{"compound": "cubic ruthenium(IV) oxide", "space_group": "Pa-3, No. 205", "system": "P atom occupying a Ru lattice site, 1 out of 8", "method": "r²SCAN+D3(BJ)-ATM", "substitutional energy [eV]": -0.47}
{"compound": "tetragonal W2RuNi", "space_group": "P4/mmm, No. 123", "system": "Pd atom occupying a Ni lattice site, 1 out of 8", "method": "DFT-HSE06", "substitutional energy [eV]": -0.04}
{"compound": "orthorhombic CdHg3STe3", "space_group": "Amm2, No. 38", "system": "As atom occupying a S lattice site, 1 out of 4", "method": "PET-OMat-S (machine-learned potential)", "substitutional energy [eV]": 0.85}
{"compound": "Sc7CBr12", "space_group": "R3", "system": "Se substituting for Br (site 3 of 4), 1 in 24", "method": "rev-vdW-DF2", "remark": "doubtful: it includes the strain energy of another functional's geometry", "substitutional energy [eV]": 0.86}